Computed values

tetragonal rutile SnO2, -3% [001] uniaxial strain; PET-OMat-S (machine-learned potential); lowest zone-center optical phonon frequency (negative if imaginary): 99.56 1/cm
AlW7 [P2/m, #10]; EAM (force field); lowest zone-center optical phonon frequency (negative if imaginary): 84.40 1/cm
WMoS2Se2 [P-6m2, #187], (0001) plane strained biaxially by -1.5%; GFN1-xTB (tight binding) (remark: doubtful: it relaxed to a cell whose proportions differ from the given one's by over 8%); lowest zone-center optical phonon frequency (negative if imaginary): 26.07 1/cm
ZrCoP [F-43m, #216]; LDA; lowest zone-center optical phonon frequency (negative if imaginary): 272.3 1/cm
B3As2Sb [P3m1, #156], -1.6% [0001] uniaxial strain; PBEsol; lowest zone-center optical phonon frequency (negative if imaginary): 96.76 1/cm; mean electronic dielectric constant ε∞: 10.47; n_avg (long-wavelength limit, mean over directions): 3.236
L10 NiFe [P4/mmm, #123], +1.5% [001] uniaxial strain; PBE; lowest zone-center optical phonon frequency (negative if imaginary): 195.1 1/cm
osbornite (TiN), (001) plane strained biaxially by +2.25%; optB86b-vdW; lowest zone-center optical phonon frequency (negative if imaginary): 456.9 1/cm
PdS [P42/mmc, #131]; r²SCAN; lowest zone-center optical phonon frequency (negative if imaginary): 108.7 1/cm
TaN [P63/mmc, #194]; r²SCAN; lowest zone-center optical phonon frequency (negative if imaginary): 119.7 1/cm
Fe4Co3Pt [P4/mmm]; MACE-MPA-0 (machine-learned potential); lowest zone-center optical phonon frequency (negative if imaginary): 74.87 1/cm
zinc-blende HfC [F-43m, #216], +1.2% [111] uniaxial strain; SevenNet-l3i5+D3(BJ) (machine-learned potential); lowest zone-center optical phonon frequency (negative if imaginary): 480.1 1/cm
Pb2NbSnO6 [P4/mmm]; SevenNet-l3i5 (machine-learned potential); lowest zone-center optical phonon frequency (negative if imaginary): -67.01 1/cm
HfMoN2 [P-6m2, #187]; PET-OMAD-S (machine-learned potential); lowest zone-center optical phonon frequency (negative if imaginary): 144.1 1/cm
B6P [R-3m], +0.5% uniaxial strain along [0001]; PBE; lowest zone-center optical phonon frequency (negative if imaginary): 328.5 1/cm; mean electronic dielectric constant ε∞: 7.540; n_avg (long-wavelength limit, mean over directions): 2.746; ne − no: 0.001; vs experiment: unstrained B6P (R-3m): refractive index = 2.8 (at 589 nm, in the basal plane, 300 K)
β-MgCl2, (0001) plane strained biaxially by +1.5%; rVV10; lowest zone-center optical phonon frequency (negative if imaginary): 152.5 1/cm
ZrNb2PdSi4 [Pm]; PET-OMAD-S (machine-learned potential); lowest zone-center optical phonon frequency (negative if imaginary): 98.03 1/cm
WMo3S8 [Pmm2, #25]; PBE+D3(BJ); lowest zone-center optical phonon frequency (negative if imaginary): 34.06 1/cm
WMoSe4 [P-6m2, #187], under biaxial strain of +2.4% in the (0001) plane, other dimensions fixed; PET-OMAD-S+D3(BJ) (machine-learned potential); lowest zone-center optical phonon frequency (negative if imaginary): 28.41 1/cm
MgZnO2 [Pc, #7]; PBEsol; lowest zone-center optical phonon frequency (negative if imaginary): 100.8 1/cm; mean electronic dielectric constant ε∞: 3.726; n_avg (long-wavelength limit, mean over directions): 1.930
WAsBr, sheet; r²SCAN; lowest zone-center optical phonon frequency (negative if imaginary): 138.3 1/cm
B2 RuAl, (001) plane strained biaxially by -1.5%; CHGNet 0.3.0 (machine-learned potential); lowest zone-center optical phonon frequency (negative if imaginary): 155.8 1/cm
HfTaSiGe [Pm, #6]; MACE-MPA-0 (machine-learned potential); lowest zone-center optical phonon frequency (negative if imaginary): 76.01 1/cm
TiSiO4 [F-43m, #216], (001) plane strained biaxially by -1.5%; PBE; lowest zone-center optical phonon frequency (negative if imaginary): -57.89 1/cm; mean electronic dielectric constant ε∞: 2.597; n_avg (long-wavelength limit, mean over directions): 1.611; ne − no: 0.023
MoOsSe2Te2 [P2/m, #10]; MACE-MPA-0 (machine-learned potential); lowest zone-center optical phonon frequency (negative if imaginary): 54.35 1/cm
1T-TiSSe [P3m1]; optB88-vdW; lowest zone-center optical phonon frequency (negative if imaginary): 118.0 1/cm
wurtzite ZnSe [P63mc, #186]; SevenNet-0 (machine-learned potential); lowest zone-center optical phonon frequency (negative if imaginary): 57.24 1/cm
PtZnSe2 [C2/m, #12]; PET-MAD-S 1.6 (machine-learned potential); lowest zone-center optical phonon frequency (negative if imaginary): -47.66 1/cm
ScPt3 [Pm-3m, #221], fixed ScGa3 cell; PBE; lowest zone-center optical phonon frequency (negative if imaginary): 91.20 1/cm
AuGaBr4 [Cmmm, #65]; LDA; lowest zone-center optical phonon frequency (negative if imaginary): -35.42 1/cm
SnSiO4 [I-4, #82]; PBEsol; lowest zone-center optical phonon frequency (negative if imaginary): 119.9 1/cm; mean electronic dielectric constant ε∞: 2.632; n_avg (long-wavelength limit, mean over directions): 1.622; ne − no: 0.018
Pb6MgSe7 [R-3m, #166]; GFN1-xTB (tight binding); lowest zone-center optical phonon frequency (negative if imaginary): -42.09 1/cm
CoPtNi2 [Pmmm, #47]; EAM (force field); lowest zone-center optical phonon frequency (negative if imaginary): 89.59 1/cm